Computed values

a mean-field microkinetic model on RPBE//rev-vdW-DF2 (worse than guessing on published processes) gives thermal ALD of Mo on Mo(111) using MoO2Cl2 and B2H6 (doses: 10 Pa for 2 s then 100 Pa for 10 s, with 5 s purges) (remark: this model missed its lab check; a real surface may go on oxidising; saturation is unsure, as dense layers rebuild the surface; no growth of Mo, with solid B favoured; that may be false, as this functional puts deposition too far uphill) a net growth per cycle (GPC) of Mo at 300 °C of 0.00 atoms/nm² and a net growth per cycle (GPC) of Mo at 400 °C of -0.036 atoms/nm².